We ran r2SCAN+U on monoclinic Ba2Fe3F10 (space group P2_1/c) and found that its effective electron mass in the b direction is 6.8 m_0, its effective mass of electrons at an angle of 12° to the normal of the ab plane is 8.5 m_0 and its electron effective mass along a direction 12° from [100] is 8.9 m_0.